Calculations on an O atom (neighbours Ga at 1.85 Å (which has 4 O), In at 2.06 Å (4 O), In at 2.10 Å (4 O); 2.82 Å from the defect) at an O vacancy holding one H (charge -1; as H on metal; the missing O was bonded to 1 In and 2 Zn; nearest metals In at 1.7 Å, Zn at 1.8 Å, Zn at 1.9 Å, Zn at 2.5 Å and Zn at 3.2 Å) in amorphous InGaZnO4 of low density (5.24 g/cm³) with r2SCAN (remark: not checked against measurements; a learned potential made the glass; metals trap two of the electrons, and in HSE06 such forms are almost never as stable as charge +1; without the cell's charged background, about 0.2 eV higher per unit of positive charge; with the core hole its sign may differ) yield an initial-state O 1s core-level binding energy shift relative to the O average in the defect-free film of 0.18 eV and an initial-state O 1s core-level binding energy shift relative to the same atom in the defect-free structure of 0.32 eV.